DFT results

DFT-r2SCAN predicts that intermetallic CaPdAu4 [No. 216] has an intensity reflection coefficient at 450 nm of 57 %, an intensity reflection coefficient at 550 nm of 54 %, an intensity reflection coefficient at 633 nm of 66 % and an intensity reflection coefficient at 650 nm of 67 %.

r²SCAN+U gives MgGaVO4 [P4122] a zz component of the Mg electric-field-gradient tensor in its principal axis system of 0.36 ×10²¹ V/m², a (Vxx − Vyy)/Vzz at the Mg site of 0.08, an absolute value of the nuclear quadrupole coupling constant of magnesium of 1.75 MHz, a frequency of the uppermost Mg NQR line of 0.525 MHz, a zz component of the Ga electric-field-gradient tensor in its principal axis system of 1.47 ×10²¹ V/m² and a (Vxx − Vyy)/Vzz at the Ga site of 0.93.

r²SCAN+rVV10 gives AgAsBr4 [C2/c] a mean Bader atomic volume of silver of 19.7 Å3, a mean Bader atomic volume of arsenic of 16.7 Å3 and a mean Bader atomic volume of bromine of 32.9 Å3.

DFT-r2SCAN gives intermetallic SrIr2GaSn [No. 129] a mean Bader atomic volume of strontium of 17.9 Å3, a mean Bader atomic volume of iridium of 25.6 Å3, a mean Bader atomic volume of gallium of 14.7 Å3 and a mean Bader atomic volume of tin of 19.6 Å3.

DFT-r2SCAN gives Y2PdZn [P4/mmm] an intensity reflection coefficient at 450 nm of 36 %, an intensity reflection coefficient at 550 nm of 42 %, an intensity reflection coefficient at 633 nm of 48 % and an intensity reflection coefficient at 650 nm of 50 %.

DFT-r2SCAN predicts that intermetallic HfRhIrPt [No. 47] has a mean Bader atomic volume of hafnium of 11.2 Å3, a mean Bader atomic volume of rhodium of 15.2 Å3, a mean Bader atomic volume of iridium of 17.6 Å3 and a mean Bader atomic volume of platinum of 17.6 Å3.

r²SCAN+U predicts that CrCs2P3O10 [No. 14] has an average partial charge on cesium by Bader partitioning of 0.92 e, an average partial charge on chromium by Bader partitioning of 2.01 e, an average partial charge on phosphorus by Bader partitioning of 3.86 e and an average partial charge on oxygen by Bader partitioning of -1.54 e.

DFT-r2SCAN predicts that ScPtCuZn [F-43m] has a shear modulus of elasticity of 30.6 GPa, an elastic modulus (E) of 85.5 GPa, a Poisson's ratio of 0.40, a mass density of 10 g/cm^3, a K of 137 GPa and a universal elastic anisotropy index of 2.9.

DFT-r2SCAN gives the strontium zinc gallium germanide SrZnGa2Ge [No. 44] a closest Ga–Ge contact distance of 2.51 Å, a NN Ga–Ga separation of 2.57 Å, a closest Zn–Ga contact distance of 2.59 Å and a closest Sr–Ge contact distance of 3.35 Å.

DFT-r2SCAN predicts that Be3(PO4)2·2H2O [No. 15] has a CBM effective mass of 0.56 m₀.

DFT-r2SCAN predicts that intermetallic Sc6GaSn2 [No. 189] has an absorptive part of the interband relative permittivity at 3 eV of 11 and an absorptive part of the interband relative permittivity at 5 eV of 7.4.

DFT-r2SCAN gives Zr6IrSn2 [P-62m] a real permittivity ε′ at 633 nm of -0.40 and an imaginary part of the relative permittivity at 633 nm of 20.

r²SCAN+rVV10 predicts that the cesium potassium cadmium iodide CsKCdI4 [No. 11] has a 5p orbital population per Cs atom (occupied states) of 6.0, a mean energy of the filled cesium 5p states measured from the valence band edge of -7.41 eV, a 3p orbital population per K atom (occupied states) of 6.0, a mean energy of the filled potassium 3p states measured from the valence band edge of -12.82 eV, a 4d orbital population per Cd atom (occupied states) of 10 and a mean energy of the filled cadmium 4d states measured from the valence band edge of -7.66 eV.

r²SCAN+rVV10 shifted to the HSE06 gap gives C16H14Br2N2O2 [P21/c] a long-wavelength refractive index of 1.81, a clamped-ion dielectric permittivity ε(∞) of 3.27, a real part of the complex refractive index at 589 nm of 1.86, a birefringence in the long-wavelength limit of 0.365, an optical anisotropy Δn (589 nm) of 0.416 and an Abbe number (νd) of 22.

r²SCAN+rVV10 predicts that the radium tin sulfide RaSn3S4 [No. 6] has an energy above hull (E_hull) of 57 meV/atom, a cohesive energy of the solid of 3.99 eV per atom, a mass density of 5.40 g/cm^3 and a spin-orbit-corrected formation energy per atom of -0.941 eV per atom.

DFT-r2SCAN predicts that the zinc platinum selenide ZnPt2Se3 [No. 164] has a calculated electronic band gap Eg with SOC included of 0.00 eV.

DFT-r2SCAN predicts that the rhodium gallium germanide Rh2Ga2Ge [No. 164] has a 4s orbital population per Ge atom (occupied states) of 1.3, an occupied Ge 4s band center relative to the Fermi level of -9.53 eV, a 4p orbital population per Ge atom (occupied states) of 2.5 and an occupied Ge 4p band center relative to the Fermi level of -4.33 eV.

r²SCAN+U predicts that Ni2NaAtO6 [No. 146] has an ab-plane hole mass of 12 m₀ and an effective mass of holes in the c direction of 22 m₀.

DFT-r2SCAN predicts that intermetallic PdAg3 [No. 221] has an absorptive part of the interband relative permittivity at 3 eV of 8.5 and an absorptive part of the interband relative permittivity at 5 eV of 3.7.

DFT-r2SCAN predicts that the cesium thallium silver fluoride Cs2Tl3AgF12 [No. 166] has an energy above hull (E_hull) of 46 meV/atom, a cohesive energy of the solid of 3.32 eV per atom, a mass density of 5.60 g/cm^3 and a spin-orbit-corrected formation energy per atom of -2.128 eV per atom.

DFT-r2SCAN gives Ta3TiC2As2 [No. 156] a real permittivity ε′ at 633 nm of 0.67 and an imaginary part of the relative permittivity at 633 nm of 23.

DFT-r2SCAN predicts that the chromium manganese cobalt germanide CrMnCoGe [No. 216] has an absorptive part of the interband relative permittivity at 3 eV of 20 and an absorptive part of the interband relative permittivity at 5 eV of 9.7.

DFT-r2SCAN predicts that intermetallic Sc6Pd5Pt [No. 71] has an absorptive part of the interband relative permittivity at 3 eV of 3.9 and an absorptive part of the interband relative permittivity at 5 eV of 15.

r²SCAN+rVV10 gives Y2TeS2 [No. 71] an average partial charge on yttrium by Bader partitioning of 1.99 e, an average partial charge on tellurium by Bader partitioning of -1.26 e and an average partial charge on sulfur by Bader partitioning of -1.36 e.

DFT-HSE06 gives the bismuth titanium oxide Bi4Ti3O12 [No. 9] a calculated energy gap of 3.8 eV. In experiments on Bi4Ti3O12 (phase not stated), the band gap is 2.9 eV (photocatalyst sample).

r²SCAN+U+rVV10 predicts that the potassium cobalt iron chloride KCoFe2Cl8 [No. 1] has an effective DOS Nv (T = 300 K) of 5.7e+20 per cm³, a splitting between the top valence band and the next same-spin band of 1.23 eV and a ΔE to VB top of opposite spin of 0.96 eV.

DFT-r2SCAN predicts that the scandium gold silicide Sc2AuSi3 [No. 69] has a mean Bader atomic volume of scandium of 11.6 Å3, a mean Bader atomic volume of gold of 27.1 Å3 and a mean Bader atomic volume of silicon of 18.6 Å3.

GW (G0W0 from r²SCAN) predicts that the barium strontium fluoride Ba2SrF6 [No. 71] has a calculated energy gap of 10.6 eV.

DFT-r2SCAN predicts that CaIn6Sn [P4/mmm] has a DOS at the Fermi level of 0.45 per eV per atom.

DFT-r2SCAN gives the radium magnesium ruthenium oxide Ra2MgRuO6 [No. 225] a N(EF) with SOC of 0.47 per eV per atom.

DFT-r2SCAN gives PdCu3Au3 [R-3] a closest Cu–Au contact distance of 2.61 Å and a closest Pd–Cu contact distance of 2.62 Å.

DFT-HSE06 gives the strontium europium iridium oxide Sr3EuIrO6 [No. 167] a calculated smallest direct gap of 1.67 eV.